First-principles data

r²SCAN shifted to the HSE06 gap run on monoclinic BaYF₅ (C2/c, no. 15) finished: direct absorption edge (α = 1 μm⁻¹) = 8.78 eV, computed energy difference ΔE (absorption onset minus band gap) = 0.31 eV, direct absorption edge (α = 10 μm⁻¹) = 9.93 eV, direct-transition absorption coefficient α(589 nm) = 0.00 per μm, photovoltaic efficiency limit of a 0.5 μm film from direct optical transitions = 0.0 %
DFT (r2SCAN) run on monoclinic calcium metaborate dihydrate (CaB₂O₂(OH)₄) (C2/c, no. 15) finished: K/μ = 1.85, v_l = 7.21 km/s, shear sound velocity = 4.04 km/s, average sound velocity = 4.50 km/s, T_D = 666 K, amorphous limit of the lattice thermal conductivity = 2.1 W/(m·K)
DFT (r2SCAN) run on Ni5Ga6 (Immm) finished: mean Bader charge on nickel atoms = -0.38 e, mean Bader charge on gallium atoms = 0.32 e
DFT (r2SCAN) run on TiMnPt6 (P4/mmm) finished: net magnetization = 0.6 μB/atom
DFT (r2SCAN) run on Y2RuGeSi (C2/m) finished: magnitude of C_Q(Ge) = 38.6 MHz, highest Ge NQR frequency = 5.94 MHz, silicon electric field gradient (V_zz) = 2.52 ×10²¹ V/m², EFG asymmetry (Si) = 0.19
r²SCAN+U run on tetragonal CaLaMo₂O₈ (I4̄, no. 82) finished: mean Bader charge on calcium atoms = 1.67 e, mean Bader charge on lanthanum atoms = 2.25 e, mean Bader charge on molybdenum atoms = 2.67 e, mean Bader charge on oxygen atoms = -1.16 e
DFT (r2SCAN) run on Cu2B2SeS3 (C2) finished: energy above the convex hull = 21 meV/atom, energy of cohesion = 4.32 eV/atom, D_calc = 4.57 g/cm^3
r²SCAN+rVV10 run on Ba6PS4 (Cmcm) finished: volume dependence of the magnetic moment, ∂ln m/∂ln V = 0.99, bulk modulus under hydrostatic loading = 36.8 GPa
DFT (r2SCAN) run on rhombohedral Ba₂PdZnAl₆ (R3̄m, no. 166) finished: formation enthalpy = -0.4 eV/atom
DFT (r2SCAN) run on MgW2Ir3 (P4/mmm) finished: interband ε_2 at 0.5 eV = 29, interband ε_2 at 0.75 eV = 23, interband ε_2 at 1 eV = 20, interband ε_2 at 1.25 eV = 25, interband ε_2 at 1.5 eV = 27, interband ε_2 at 2 eV = 27
DFT (r2SCAN) run on tetragonal BaMnFeP₂ (I4̄m2, no. 119) finished: net magnetization = 0.2 μB/atom
hybrid DFT (HSE06) run on monoclinic CdUO₂(TeO₃)₂ (C2/m, no. 12) finished: computed direct band gap = 3.85 eV, computed band gap with SOC = 3.65 eV, computed direct band gap with SOC = 3.68 eV
r²SCAN+rVV10 run on orthorhombic SrPdSnSb (Cmcm, no. 63) finished: magnitude of C_Q(Pd) = 20.2 MHz, highest Pd NQR frequency = 5.83 MHz, tin electric field gradient (V_zz) = -14.3 ×10²¹ V/m², EFG asymmetry (Sn) = 0.04, antimony electric field gradient (V_zz) = 27.2 ×10²¹ V/m², EFG asymmetry (Sb) = 0.84
DFT (r2SCAN) run on Y6Rh5In (Immm) finished: (ρλ)_max (worst transport axis) = 14.5 ×10⁻¹⁶ Ω m²
r²SCAN+U+rVV10 run on monoclinic TlMnSnBr₅ (C2/c, no. 15) finished: electron DOS effective mass = 1.8 m₀, CB effective density of states at room temperature = 6.2e+19 cm⁻³, energy distance to the next-lowest conduction band with the same spin orientation = 0.13 eV, hole effective mass = 1.7 m₀, m_dh* = 3.5 m₀, effective density of states in the valence band at room temperature = 1.7e+20 cm⁻³
DFT (r2SCAN) run on tetragonal Ba₃ScIn₄ (P4/mmm, no. 123) finished: Ba 5p PDOS per atom integrated over occupied states = 5.9, normalized first moment of the occupied Ba 5p projected density of states about E_F = -13.99 eV, Sc 3d PDOS per atom integrated over occupied states = 1.7, normalized first moment of the occupied Sc 3d projected density of states about E_F = -1.52 eV, In 5s PDOS per atom integrated over occupied states = 1.5, normalized first moment of the occupied In 5s projected density of states about E_F = -5.05 eV